Computed values

crystal & symmetry & functional & result \\
\hline
Ca4GaSi3 & Pmm2 & DFT (r2SCAN) & first-neighbor distance r(Si–Si) 2.46 Å; minimum Ga–Si interatomic distance 2.51 Å; minimum Ca–Ga interatomic distance 3.11 Å; minimum Ca–Si interatomic distance 3.11 Å \\
K$_3$Cr$_2$Br$_9$ (potassium chromium bromide) & No. 176 & r2SCAN+U+rVV10 & minimum Cr–Br interatomic distance 2.45 Å; minimum K–Br interatomic distance 3.38 Å \\
RbTlGa2I4 & P2/m & r2SCAN+rVV10 & minimum Ga–I interatomic distance 3.28 Å; minimum Tl–I interatomic distance 3.51 Å; minimum Rb–I interatomic distance 3.55 Å \\
C12H12CuN2O8 & P-1 & r2SCAN+rVV10 & minimum H–O interatomic distance 0.97 Å; minimum H–C interatomic distance 1.08 Å; minimum C–O interatomic distance 1.24 Å; minimum N–C interatomic distance 1.33 Å; minimum Cu–O interatomic distance 1.95 Å \\
ordered HfCuGe$_{0.5}$Si$_{0.5}$As & No. 115 & DFT (r2SCAN) & minimum Cu–As interatomic distance 2.51 Å; minimum Ge–Si interatomic distance 2.58 Å; minimum Hf–As interatomic distance 2.76 Å \\
YbB$_2$C & No. 135 & DFT (r2SCAN) & minimum B–C interatomic distance 1.57 Å; minimum Yb–C interatomic distance 2.57 Å \\
Cu$_2$MnO$_4$ (copper manganese oxide) & No. 141 & r2SCAN+U & minimum Cu–O interatomic distance 1.84 Å; minimum Mn–O interatomic distance 1.98 Å \\
Ba-Mg-Pd-Sn compound BaMgPdSn$_2$ & No. 119 & DFT (r2SCAN) & minimum Mg–Sn interatomic distance 2.80 Å; minimum Pd–Sn interatomic distance 2.80 Å; minimum Ba–Sn interatomic distance 3.65 Å \\
SrScB$_{12}$ (strontium scandium boride) & No. 123 & DFT (r2SCAN) & first-neighbor distance r(B–B) 1.62 Å; minimum Sc–B interatomic distance 3.00 Å; minimum Sr–B interatomic distance 3.03 Å \\
Pu$_2$AsCl$_2$ & No. 164 & r2SCAN+rVV10 & minimum Pu–Cl interatomic distance 2.85 Å; minimum Pu–As interatomic distance 2.96 Å \\
Tl$_2$Zr$_2$S$_5$ (thallium zirconium sulfide) & No. 15 & r2SCAN+rVV10 & minimum Zr–S interatomic distance 2.42 Å; minimum Tl–S interatomic distance 3.03 Å \\
Sr-Cu-Ga compound Sr$_2$Cu$_5$Ga$_4$ & No. 69 & DFT (r2SCAN) & minimum Cu–Ga interatomic distance 2.46 Å; minimum Sr–Ga interatomic distance 3.16 Å \\
Nb-Co-Pd compound NbCo$_2$Pd & No. 123 & DFT (r2SCAN) & minimum Co–Pd interatomic distance 2.62 Å; minimum Nb–Co interatomic distance 2.62 Å \\
ZnCrRhO$_4$ (zinc chromium rhodium oxide) & No. 74 & r2SCAN+U & minimum Zn–O interatomic distance 1.97 Å; minimum Cr–O interatomic distance 1.99 Å; minimum Rh–O interatomic distance 2.04 Å \\
La$_6$RhP$_2$S$_3$ & No. 12 & r2SCAN+rVV10 & minimum La–Rh interatomic distance 2.89 Å; minimum La–P interatomic distance 2.94 Å; minimum La–S interatomic distance 2.99 Å \\
Sr-Ag-In compound Sr$_2$Ag$_7$In$_{12}$ & No. 174 & DFT (r2SCAN) & minimum Ag–In interatomic distance 2.79 Å; minimum Sr–Ag interatomic distance 3.42 Å \\
Rh-Pt-Cu compound RhPt$_2$Cu & No. 139 & DFT (r2SCAN) & minimum Pt–Cu interatomic distance 2.70 Å; minimum Rh–Pt interatomic distance 2.70 Å \\
Mg-Pd-Pt-Zn compound MgPdPtZn & No. 216 & DFT (r2SCAN) & minimum Mg–Pd interatomic distance 2.67 Å; minimum Mg–Pt interatomic distance 2.67 Å; minimum Pd–Zn interatomic distance 2.67 Å \\
Nb-Ni compound Nb$_3$Ni & No. 65 & DFT (r2SCAN) & minimum Nb–Ni interatomic distance 2.59 Å; first-neighbor distance r(Nb–Nb) 2.75 Å \\
Ba$_3$Gd$_2$IrO$_9$ (barium gadolinium iridium oxide) & No. 164 & DFT (r2SCAN) & minimum Ir–O interatomic distance 1.93 Å; minimum Gd–O interatomic distance 2.18 Å; minimum Ba–O interatomic distance 2.93 Å \\
Ca2Ag2Sn & P4/mbm & DFT (r2SCAN) & first-neighbor distance r(Ag–Ag) 2.71 Å; minimum Ca–Ag interatomic distance 2.99 Å; minimum Ag–Sn interatomic distance 3.09 Å \\
InNb(PO4)2 & C2/m & DFT (r2SCAN) & minimum P–O interatomic distance 1.48 Å; minimum Nb–O interatomic distance 1.94 Å; minimum In–O interatomic distance 2.87 Å \\
Ca-Pt-Ga-Al compound CaPt$_2$GaAl & No. 119 & DFT (r2SCAN) & minimum Pt–Al interatomic distance 2.52 Å; minimum Pt–Ga interatomic distance 2.52 Å; minimum Ca–Pt interatomic distance 3.19 Å \\
Lu5Ge3 & P63/mcm & DFT (r2SCAN) & minimum Lu–Ge interatomic distance 2.83 Å \\